DFT results

1. Pd3Fe (No. 194): phonons alone in PBEsol, with the spins held in order, at 300 K phonon-limited resistivity at 300 K 4.63 μΩ cm, phonon-limited mean free path of electrons at 300 K 48.6 nm
2. Lu3SiSe2 (P-3m1), spin-orbit: if heavy: the Boltzmann equation for a metal (on r2SCAN's electron-phonon coupling, with PBEsol's spin-orbit correction) phonon-limited resistivity at 300 K 24.67 μΩ cm, phonon-limited resistivity at 300 K along the best direction in r2SCAN, with any correction for spin-orbit coupling 23.69 μΩ cm, ratio of the highest to the lowest resistivity by direction in r2SCAN, with any correction for spin-orbit coupling 1.06, mean free path of electrons at 300 K in r2SCAN, with any correction for spin-orbit coupling 8.5 nm, Drude lifetime of the electrons at 300 K in r2SCAN, with any correction for spin-orbit coupling 10.4 fs, resistivity at 300 K of a square wire 8 nm wide in r2SCAN, with any correction for spin-orbit coupling 52.1 μΩ cm
3. Au5IrFe2 (No. 123): phonons alone in PBEsol, with the spins held in order, at 300 K phonon-limited resistivity at 300 K 22.51 μΩ cm, phonon-limited mean free path of electrons at 300 K 10.0 nm
4. Zr3HfN4 (No. 164), spin-orbit: if heavy: the Boltzmann equation for a metal (on r2SCAN's electron-phonon coupling, with PBEsol's spin-orbit correction) phonon-limited resistivity at 300 K 31.96 μΩ cm, phonon-limited resistivity at 300 K along the best direction in r2SCAN, with any correction for spin-orbit coupling 19.22 μΩ cm, ratio of the highest to the lowest resistivity by direction in r2SCAN, with any correction for spin-orbit coupling 2.49, mean free path of electrons at 300 K in r2SCAN, with any correction for spin-orbit coupling 21.4 nm, Drude lifetime of the electrons at 300 K in r2SCAN, with any correction for spin-orbit coupling 37.3 fs, resistivity at 300 K of a square wire 8 nm wide in r2SCAN, with any correction for spin-orbit coupling 43.2 μΩ cm
5. Co15Mn2Y2 (No. 166): phonons alone in PBEsol, with the spins held in order, at 300 K phonon-limited resistivity at 300 K 26.04 μΩ cm, phonon-limited mean free path of electrons at 300 K 12.3 nm
6. tetragonal Ta5Si3, spin-orbit: if heavy: the Boltzmann equation for a metal (on r2SCAN's electron-phonon coupling, with PBEsol's spin-orbit correction) phonon-limited resistivity at 300 K 32.25 μΩ cm, phonon-limited resistivity at 300 K along the best direction in r2SCAN, with any correction for spin-orbit coupling 31.66 μΩ cm, ratio of the highest to the lowest resistivity by direction in r2SCAN, with any correction for spin-orbit coupling 1.06, mean free path of electrons at 300 K in r2SCAN, with any correction for spin-orbit coupling 6.0 nm, Drude lifetime of the electrons at 300 K in r2SCAN, with any correction for spin-orbit coupling 11.6 fs, resistivity at 300 K of a square wire 8 nm wide in r2SCAN, with any correction for spin-orbit coupling 53.5 μΩ cm; vs experimental value: resistivity = 108 μΩ cm
7. Y3Te4 (No. 166), spin-orbit: if heavy: the Boltzmann equation for a metal (on r2SCAN's electron-phonon coupling, with PBEsol's spin-orbit correction) phonon-limited resistivity at 300 K 123.35 μΩ cm, phonon-limited resistivity at 300 K along the best direction in r2SCAN, with any correction for spin-orbit coupling 83.96 μΩ cm, ratio of the highest to the lowest resistivity by direction in r2SCAN, with any correction for spin-orbit coupling 23.88, mean free path of electrons at 300 K in r2SCAN, with any correction for spin-orbit coupling 3.9 nm, Drude lifetime of the electrons at 300 K in r2SCAN, with any correction for spin-orbit coupling 7.2 fs, resistivity at 300 K of a square wire 8 nm wide in r2SCAN, with any correction for spin-orbit coupling 108.5 μΩ cm
8. Y3RhO (Pnma), spin-orbit: if heavy: phonons alone in r2SCAN, at 300 K phonon-limited resistivity at 300 K 213.29 μΩ cm, mean free path of electrons at 300 K 1.6 nm
9. Sn2SbAs (No. 166), spin-orbit: if heavy: the Boltzmann equation for a metal (on r2SCAN's electron-phonon coupling, with PBEsol's spin-orbit correction) phonon-limited resistivity at 300 K 11.53 μΩ cm, phonon-limited resistivity at 300 K along the best direction in r2SCAN, with any correction for spin-orbit coupling 11.44 μΩ cm, ratio of the highest to the lowest resistivity by direction in r2SCAN, with any correction for spin-orbit coupling 1.02, mean free path of electrons at 300 K in r2SCAN, with any correction for spin-orbit coupling 9.5 nm, Drude lifetime of the electrons at 300 K in r2SCAN, with any correction for spin-orbit coupling 6.3 fs, resistivity at 300 K of a square wire 8 nm wide in r2SCAN, with any correction for spin-orbit coupling 26.2 μΩ cm
10. Y2NiIr (Fm-3m), spin-orbit: if heavy: the Boltzmann equation for a metal (on r2SCAN's electron-phonon coupling, with PBEsol's spin-orbit correction) phonon-limited resistivity at 300 K 9.34 μΩ cm, phonon-limited resistivity at 300 K along the best direction in r2SCAN, with any correction for spin-orbit coupling 9.34 μΩ cm, ratio of the highest to the lowest resistivity by direction in r2SCAN, with any correction for spin-orbit coupling 1.00, mean free path of electrons at 300 K in r2SCAN, with any correction for spin-orbit coupling 13.0 nm, Drude lifetime of the electrons at 300 K in r2SCAN, with any correction for spin-orbit coupling 19.9 fs, resistivity at 300 K of a square wire 8 nm wide in r2SCAN, with any correction for spin-orbit coupling 18.4 μΩ cm
11. HfLuN2 (No. 123), spin-orbit: if heavy: the Boltzmann equation for a metal (on r2SCAN's electron-phonon coupling, with PBEsol's spin-orbit correction) phonon-limited resistivity at 300 K 13.73 μΩ cm, phonon-limited resistivity at 300 K along the best direction in r2SCAN, with any correction for spin-orbit coupling 12.48 μΩ cm, ratio of the highest to the lowest resistivity by direction in r2SCAN, with any correction for spin-orbit coupling 1.16, mean free path of electrons at 300 K in r2SCAN, with any correction for spin-orbit coupling 8.8 nm, Drude lifetime of the electrons at 300 K in r2SCAN, with any correction for spin-orbit coupling 7.9 fs, resistivity at 300 K of a square wire 8 nm wide in r2SCAN, with any correction for spin-orbit coupling 22.3 μΩ cm
12. Ni2CoFe (No. 123): phonons alone in PBEsol, with the spins held in order, at 300 K phonon-limited resistivity at 300 K 2.04 μΩ cm, phonon-limited mean free path of electrons at 300 K 69.1 nm